Simulation summary

Within DFT (LDA), the (11-20) surface of LiBiO3 in R-3c (8.1 Å film) (remark: doubtful: it includes the strain energy of another functional's geometry) is found to have a surface energy of 1.41 J/m². Within PET-OMAD-S (machine-learned potential), a Ca substitutional on Y (site 1 of 2) in Y2Sc2AlN5 in R3m (1/6 substitution) is found to have a substitution energy of 2.03 eV. Within r²SCAN+rVV10, the (110) surface of MnRh in Pm-3m (12.7 Å film) is found to have a net magnetic moment of 2.21 μB per atom. Within RPBE, a C substitutional on N in body-centered tetragonal Li3BN2 (1/8 substitution) (remark: doubtful) is found to have a net spin moment of the cell of 1 μB. The (11-20) facet of Y3AlN4 in R-3m (film thickness 5.0 Å) was studied in DFT-PBEsol, where its mean distance to the nearest neighbour equals 2.154 Å, its distance between the film's outermost nuclei equals 3.394 Å and its shortest distance between two atoms equals 1.887 Å. A 2D sheet of PbGeS2 was studied in DFT-PBE (remark: doubtful: the cell and its end members may not have kept one structure), where its energy of mixing from PbS and GeS as such sheets equals 28.12 meV/atom. A Sb substitutional on Hf in 1T-HfS2 in P-3m1 ((0001)-oriented, in-plane biaxial strain of +3%, 1 of 9 sites doped) was studied in PBE+D3(BJ) (remark: doubtful), where its net spin moment of the cell equals 0.749 μB and its largest spin moment on one atom equals 0.095 μB. Within DFT-PBE, the (1 0 0) facet of TiSi in Cmmm (film thickness 10.8 Å) (remark: doubtful: it includes the strain energy of another functional's geometry) is found to have a surface energy of 1.44 J/m².